First-principles data

At the HSE06 hybrid DFT level, YScIrNi in F-43m, no. 216 shows a calculated band gap of 0.00 eV.
At the r2SCAN meta-GGA level, Ba5TeSe4 in Immm, no. 71 shows a calculated band gap of 2.19 eV.
According to vdW-DF-cx, Ag2PdF3Br in Amm2, no. 38 has a calculated band gap of 0.39 eV.
At the CAM-B3LYP level, BiHBr2 in P63/mmc, no. 194 shows a calculated band gap of 3.92 eV.
According to DFT (PBEsol), Mg2ScIn in P4/mmm, no. 123 has a calculated band gap of 0.00 eV.
According to HSE06 hybrid DFT, Pb4Se2STe in Cm, no. 8 has a calculated band gap of 0.92 eV.
At the HSE06 hybrid DFT level, Pb2ZnSnSe4 in R-3m, no. 166 shows a calculated band gap of 0.27 eV.
According to HSE06 hybrid DFT, InAlBSb3 in Cm, no. 8 has a calculated band gap of 0.00 eV.
At the HSE06 hybrid DFT level, Ge5C3 in R3m, no. 160 shows a calculated band gap of 0.00 eV.
According to SCAN, AgAlTeSe in I212121, no. 24 has a calculated band gap of 1.48 eV.
According to HSE06 hybrid DFT, InAlSb2 in P4/mmm, no. 123 has a calculated band gap of 0.00 eV.
According to PBEsol+DMFT, TiTeSe2S2 in P-1, no. 2 has a calculated band gap of 0.00 eV.
According to r2SCAN+SOC, Y2ZnGa3Al4 in P-4m2, no. 115 has a calculated band gap of 0.00 eV.
According to DFT (PBEsol), Al5P2AsSb2 in R3m, no. 160 has a calculated band gap of 0.29 eV.
According to HSE06 hybrid DFT, HgPbSe2 in P-4m2, no. 115 (+2% biaxial strain in the (110) plane) has a calculated band gap of 0.70 eV.
At the r2SCAN+rVV10 level, TiO2 in Pna21 (on the lattice of GeO2) shows a calculated band gap of 4.40 eV. When unstrained TiO2 (phase not stated) is measured, the band gap is 3.0 eV (298 K).